DFT-PBEsol predicts that Sn substituting for Al in Y2CoAl intermetallic in P4/mmm (1/8 substitution) has an electronic DOS in a window of about ±0.4 eV centered on the Fermi energy of 0.591 states/eV per atom, a spin polarization near EF of 1.58 %, a net magnetic moment of the simulation cell (spin only) of 5.455 Bohr magnetons and a largest local spin magnetic moment μ_spin of 0.972 Bohr magnetons.